{"formula": "BSF", "sg": "P21/m, No. 11", "case": "substitutional selenium on the sulfur site (SeS), site fraction 1/16", "xc": "HSE06+D3(BJ)", "remark": "doubtful: it includes the strain energy of another functional's geometry", "ΔE_sub [eV]": 0.76}